First-principles data

| Crystal | Method | Remark | Result |
|---|---|---|---|
| one Al atom on a free-standing octahedral (1T) HfSe2 monolayer missing one Se atom from its upper face | r²SCAN+rVV10 | not checked against measurements; assumes that the spin changes freely | barrier to pass through the sheet from where it lands (from above) 1.60 eV; barrier to pass through the sheet from where it lands (from below) 1.00 eV |
| lone Mo atom on a substrate-free pristine 1T-ZrS2 single layer | rev-vdW-DF2 on r²SCAN+rVV10 geometries | not checked against measurements | barrier to pass through the sheet from where it lands 2.36 eV |
| single Ni atom on free-standing monolayer 1H-MoTe2 with one Te of the top layer substituted by O | HSE06+rVV10 on r²SCAN+rVV10 geometries | not checked against measurements | barrier to pass through the sheet from where it lands (from above) 0.59 eV; barrier to pass through the sheet from where it lands (from below) 0.73 eV |
| single Ca atom on free-standing ML 1H-MoS2 with one empty S column | RPBE on r²SCAN+rVV10 geometries | not checked against measurements | barrier to pass through the sheet from where it lands 6.21 eV |
| single Zn atom on free-standing monolayer 1H-TaS2 with one S of the top layer substituted by O | r²SCAN+rVV10 on rev-vdW-DF2 geometries | not checked against measurements; noisy, as this method makes the sheet falsely magnetic | barrier to pass through the sheet from where it lands (from above) 2.93 eV; barrier to pass through the sheet from where it lands (from below) 3.21 eV |
| single Na atom on freestanding 1T-PtS2 monolayer with two S vacancies at nearest sites on opposite faces | HSE06+rVV10 on r²SCAN+rVV10 geometries | not checked against measurements; the empty opening is metastable | barrier to pass through the sheet from where it lands 2.46 eV |
| single Ir atom on a suspended 1T-PtSe2 monolayer containing a single Pt vacancy | RPBE on r²SCAN+rVV10 geometries | not checked against measurements; a trap on the path costs more to leave; from below, a trap on the path costs more to leave; the highest hop lies on one face, not in the crossing; leaving the opening costs more | barrier to pass through the sheet from where it lands (from above) 0.09 eV; barrier to pass through the sheet from where it lands (from below) 1.56 eV |
| Li on free-standing pristine graphene under +4% biaxial strain (tensile) | HSE06+rVV10 on r²SCAN+rVV10 geometries | not checked against measurements | barrier to pass through the sheet from where it lands 5.82 eV |
| Co adatom on suspended graphene containing a divacancy (DV) | RPBE on r²SCAN+rVV10 geometries | not checked against measurements; leaving the opening costs more | barrier to pass through the sheet from where it lands 0.01 eV |
| lone B atom on a single substrate-free layer of pristine 2D h-BN | r²SCAN+rVV10 | r2SCAN+rVV10 missed the one such barrier measured; bonds of the sheet break open; the atom probably desorbs more easily than it passes; changing places with one of the sheet's atoms may be far easier | barrier to pass through the sheet from where it lands 1.89 eV |
| single Ta atom on free-standing monolayer 1H-WSe2 with one Se of the top layer substituted by O | rev-vdW-DF2 on r²SCAN+rVV10 geometries | not checked against measurements; a trap on the path costs more to leave; from below, a trap on the path costs more to leave; the highest hop lies on one face, not in the crossing; assumes that the spin changes freely | barrier to pass through the sheet from where it lands (from above) 2.49 eV; barrier to pass through the sheet from where it lands (from below) 0.04 eV |
| one calcium atom on a free-standing graphene sheet with a single carbon vacancy | RPBE on r²SCAN+rVV10 geometries | not checked against measurements | barrier to pass through the sheet from where it lands 5.90 eV |
| one Fe atom on a substrate-free GaS single layer with an isolated S vacancy in the uppermost S plane | rev-vdW-DF2 on r²SCAN+rVV10 geometries | not checked against measurements; a trap on the path costs more to leave; from below, a trap on the path costs more to leave; leaving the opening costs more | barrier to pass through the sheet from where it lands (from above) 1.31 eV; barrier to pass through the sheet from where it lands (from below) 0.39 eV |
| single Cu atom on freestanding monolayer h-BN with a single B vacancy whose 3 rim atoms are exchanged for O | HSE06+rVV10 on r²SCAN+rVV10 geometries | not checked against measurements | barrier to pass through the sheet from where it lands 2.54 eV |
| single Mo atom on freestanding 1T-PtSe2 monolayer with two Se vacancies at nearest sites on opposite faces | r²SCAN+rVV10 | not checked against measurements; may not be converged; a trap on the path costs more to leave; leaving the opening costs more | barrier to pass through the sheet from where it lands 0.73 eV |
| one Bi atom on a substrate-free GaSe single layer with an isolated Se vacancy in the uppermost Se plane | rev-vdW-DF2 on r²SCAN+rVV10 geometries | not checked against measurements; may not be converged | barrier to pass through the sheet from where it lands (from above) 2.94 eV; barrier to pass through the sheet from where it lands (from below) 0.52 eV |
| one Hf atom on free-standing graphene with a divacancy rebuilt as three pentagons and three heptagons | RPBE on r²SCAN+rVV10 geometries | not checked against measurements; assumes that the spin changes freely | barrier to pass through the sheet from where it lands 3.46 eV |
| one W atom on free-standing monolayer h-BN with a 21.8° tilt boundary of pentagons and heptagons, with N-N bonds | r²SCAN+rVV10 | not checked against measurements; a trap on the path costs more to leave; from below, a trap on the path costs more to leave; the highest hop lies on one face, not in the crossing; assumes that the spin changes freely | barrier to pass through the sheet from where it lands (from above) 0.76 eV; barrier to pass through the sheet from where it lands (from below) 0.76 eV |
| one Pt atom on free-standing graphene with a four-atom hole (one C and its three neighbours) whose 6 rim atoms each carry one H | RPBE on r²SCAN+rVV10 geometries | not checked against measurements; an electronic state is unsure; leaving the opening costs more | barrier to pass through the sheet from where it lands 0.80 eV |
| lone Zr atom on a substrate-free pristine 1T-HfS2 single layer | r²SCAN+rVV10 | not checked against measurements | barrier to pass through the sheet from where it lands 3.08 eV; barrier to pass through the sheet from its deepest site 3.15 eV |
| Sn single atom + V_S(top) in free-standing 1H-NbS2 monolayer | RPBE on rev-vdW-DF2 geometries | not checked against measurements | barrier to pass through the sheet from where it lands (from above) 4.25 eV; barrier to pass through the sheet from where it lands (from below) 4.23 eV |
| Sc single atom + V_Se(top) in free-standing 1H-MoSe2 monolayer | RPBE on r²SCAN+rVV10 geometries | not checked against measurements | barrier to pass through the sheet from where it lands (from above) 3.94 eV; barrier to pass through the sheet from where it lands (from below) 1.27 eV |
| one Bi atom on free-standing monolayer 1H-WSe2 with a vacancy of one W and three of its Se neighbours (cut from the upper face) | RPBE on r²SCAN+rVV10 geometries | not checked against measurements; leaving the opening costs more | barrier to pass through the sheet from where it lands (from above) 1.23 eV; barrier to pass through the sheet from where it lands (from below) 1.23 eV |
| lone cobalt (Co) atom on free-standing pristine monolayer 1H-WSe2, lattice stretched 6% in both in-plane directions | rev-vdW-DF2 on r²SCAN+rVV10 geometries | not checked against measurements; may not be converged; a trap on the path costs more to leave; assumes that the spin changes freely; this method shows no barrier at that structure | barrier to pass through the sheet from where it lands -0.20 eV |